Computed values

DFT-PBEsol gives BeCu2GeTe4 [I-42m] a density of states within about 0.2 eV of the Fermi level of 0.176 states/eV per atom, a shear modulus (Hill average) of 26.03 GPa, a Young's modulus (Hill average) of 67.98 GPa, an elastic constant C11 of 81.11 GPa, an elastic constant C12 of 45.33 GPa and an elastic constant C13 of 47.51 GPa. vdW-DF3-opt1 gives HfZrSe2Te2 [P-3m1] (+1% biaxial strain in the (0001) plane, other dimensions held) a density of states within about 0.2 eV of the Fermi level of 0.256 states/eV per atom, an energy relative to the unstrained cell of 1.605 meV/atom and a mean in-plane stress, positive in tension of 1.051 GPa. MS-PBEl gives L12 Ni3Ge [Pm-3m, No. 221] (-1.5% biaxial strain in the (111) plane) (remark: doubtful: the average over energy may be far from the value at the Fermi level itself, and can even change the other way) a density of states within about 0.2 eV of the Fermi level of 0.579 states/eV per atom. WC+SOC gives tetragonal ScPtPd2 [P4/mmm, No. 123] (at 10 GPa) a density of states within about 0.2 eV of the Fermi level of 0.721 states/eV per atom and a mean Fermi velocity of 3.602 10⁵ m/s.